aminated monoclinic HfO2(001), with 3.8 bridging NH2 and 3.8 bridging OH per nm², bis(ethylcyclopentadienyl)ruthenium adsorbed, 1.06 nm² cell, gas at 10 Pa | transition-state theory on optB88-vdW//r²SCAN+rVV10 (remark: not checked against measurements; crowded by its periodic images; the slab has a lower form) | log10 θ_mol,eq (fractional, non-reactive) at 250 °C: -4.0
a-Al₂O₃ with 7.2 F/nm², tetrakis(ethylmethylamido)hafnium adsorbed, 2.22 nm² cell, gas at 10 Pa | transition-state theory on rev-vdW-DF2//r²SCAN+rVV10 (remark: not checked against measurements; includes a rearrangement of the surface; one patch of a glass that a learned potential made; the slab has a lower form) | log10 θ_mol,eq (fractional, non-reactive) at 250 °C: 0.0
0.50 ML O/W(110) in the (2×1) phase (3-fold hollow sites), MoCl5 adsorbed, 1.13 nm² cell, gas at 10 Pa | transition-state theory on rev-vdW-DF2//r²SCAN+rVV10 (remark: not checked against measurements) | log10 θ_mol,eq (fractional, non-reactive) at 250 °C: 0.0
0.50 ML O/Mo(110) in the (2×1) phase (3-fold hollow sites), bis(ethylcyclopentadienyl)ruthenium adsorbed on a full inhibitor layer of butanethiol (bound by BuSH → C4H9S* + ½ H2; 5.0 per nm²), less one molecule per cell,, 1.82 nm² cell, gas at 10 Pa | transition-state theory on r²SCAN+rVV10 (remark: not checked against measurements; a better pose may have been missed; the reference layer relaxed to a lower form; with estimated vibrations) | log10 θ_mol,eq (fractional, non-reactive) at 250 °C: -9.0